DFT results

formula  symmetry  method  volume [Å3/atom]
Mg2AuNi  P4/mmm  LDA  15